- GeSi3 (P-4m2): DFT-r2SCAN theoretical E_g 0.6 eV
- Gd6Co2Al (Immm): DFT-r2SCAN theoretical E_g 0.0 eV